Computed values

Compound & Space group & Method & Net moment [μB per atom] \\
\hline
Cr1 N12 Ta11 & P-62m & r²SCAN & 0.0 \\